Calculated properties

Calculations on the Al_{Hf}-F_{O} complex in polar orthorhombic hafnium oxide (space group No. 29) (charge -1, spin 1/2, on the O site with 3 Hf at a mean 2.10 Å, about C1 symmetry, nucleus: Hf with 7 O at 2.06 to 2.27 Å, 3.46 Å from the atom with the most spin) with DD-PBE0 on HSE06 geometries (remark: this charge is never the stable one; the electron may be partly the host's own) yield a spin-up minus spin-down electron count in the atom's Voronoi cell of 0.061 electrons.

Calculations on Zn on Si's site in 3C-SiC (space group F-43m) (3C polytype, charge -1, spin 1/2, about C3v symmetry, nucleus: Si with 4 C at 1.84 to 1.90 Å, 4.93 Å from the atom with the most spin, mean of 3 alike) with r²SCAN on HSE06 geometries yield a spin-up minus spin-down electron count in the atom's Voronoi cell of 0.008 electrons.